DFT results

Within HSE06 on r2SCAN geometries, an O atom (bonded to 1 In, 1 Ga and 1 Zn; 2.93 Å from the defect) at an O vacancy (charge 0; the missing O was bonded to 3 In and 1 Zn; nearest metals In at 1.3 Å, In at 2.1 Å, Zn at 2.2 Å, In at 2.9 Å and Ga at 3.0 Å) in amorphous InGaZnO4 (a-InGaZnO4) (remark: such values missed their lab check; a learned potential made the glass) is found to have a NQCC C_Q for ¹⁷O of 5.07 MHz.